Computed values

1. m-zirconia, Hf at the Zr position next to N at the O position, charge 0, spin 1/2, on the O site with 3 Zr at a mean 2.09 Å, about C1 symmetry, nucleus: O with 3 Zr at 2.04 to 2.17 Å, 2.79 Å from the atom with the most spin: PBEsol on HSE06 geometries (remark: this charge is never the stable one; the sign means little, as η is near 1) quadrupole coupling eQVzz/h of ¹⁷O -0.93 MHz
2. α-cristobalite SiO$_{2}$(101) surface with 4.9 single silanol groups/nm², reaction O-WF5* + HCOOH → O-WF4(O2CH)* + HF (co-reactant's ligand exchange; following O-H* + WF6 → O-WF5* + HF; the grafted W is bonded to one O of the surface), lateral cell size 1.63 nm²: HSE06-D3(BJ)//r2SCAN+rVV10 with a ωB97M-V cluster correction (remark: r2SCAN+rVV10 missed its lab check on barriers; a higher saddle may lie on the way) activation barrier (from the adsorbed state) 1.15 eV, transition-state energy (relative to the separated reactants) 0.32 eV, reverse barrier (from the adsorbed products) 0.46 eV, overall barrier (largest rise from any state to a later one, desorption included) 1.21 eV
3. niobium disilicide in P6$_{2}$22, vacancy-assisted Zn migration, occupying the Si lattice site, associated with a missing Si atom: r²SCAN (remark: not checked against measurements) solute-vacancy binding energy (positive if they attract) 0.02 eV
4. gas-phase ion-pair formation e⁻ + SbMe2(NEtMe) → SbMe2⁻ + NEtMe⁺ (rearranged) + e⁻: ωB97M-V//ωB97X-D3(BJ) (remark: not checked against measurements) thermochemical threshold energy at 0 K 6.54 eV
5. formation of GeH$_{3}$SiHI$_{2}$ from SiH$_{2}$I$_{2}$ and GeH$_{2}$ via gas-phase insertion: ωB97X-D3(BJ) Hirshfeld charge on the Si in the product 0.16 e, Hirshfeld charge on the Ge in the product 0.18 e
6. clean (001)-oriented monoclinic HfO$_{2}$ surface, S atom (bonded to 2 H, and to Hf of the surface; donating an H bond to O) of intact adsorbed H2S, coverage 0.95 × 10¹⁴ cm⁻²: PBEsol ΔSCF on r2SCAN+rVV10 geometries (remark: its lab check passed, but had no case like this; the surface is metastable, as it has a lower form; at best metastable, as a reacted form is lower) core-level S 2p3/2 binding energy (from the vacuum level of the adsorbate-free surface, calibrated to one measured line) 169.41 eV
7. H/Si(100)-(2×1) with H-Si-Si-H dimers, etch step (*Si)2(*SiH)Si(NH2) + HCl(g) → (*Si)2SiCl(NH2) + *SiH2 (HCl breaking the Si-Si dimer bond), 1.18 nm² slab model: transition-state theory on r2SCAN+rVV10 (remark: this method missed its lab check on barriers; a higher saddle may lie on the way; a proton is already shared or passed in the adsorbed state) log10 of the rate constant of crossing the barrier in s⁻¹ (from the adsorbed state, 25 °C) -7.6, log10 of the rate constant of crossing the barrier in s⁻¹ (from the adsorbed state, 250 °C) 1.5, log10 of the rate constant of crossing the barrier in s⁻¹ (from the adsorbed state, 600 °C) 6.4
8. Ge at the Σ11 symmetric tilt grain boundary of bcc Mo with boundary plane (332) and tilt axis [1-10], Γ = 1/0.93 atoms/nm²: r²SCAN (remark: this method missed its lab check) segregation energy from a substitutional site in bulk Mo (negative if bound) (most stable site) -0.73 eV